Q: What does GGA-PBEsol give for the (001) facet of monoclinic In4Bi (space group C2/m) (film 11.0 angstroms in thickness)?
A: The work function is 3.96 eV.